compound	system	functional	remark	C_Q(¹¹⁵In) [MHz]	electric field gradient asymmetry parameter
a-InGaZnO4	In atom (bonded to 6 O; 3.95 Å from the defect) at an O vacancy holding one H (charge -1; as H on metal; the missing O was bonded to 2 Ga and 1 Zn; nearest metals Zn at 1.6 Å, Ga at 1.8 Å, Ga at 1.9 Å, Zn at 3.2 Å and In at 3.3 Å)	r²SCAN	such values missed their lab check, which had only other elements; a learned potential made the glass; it may ionize in a larger cell; metals trap two of the electrons, and in HSE06 such forms are almost never as stable as charge +1	-215	0.46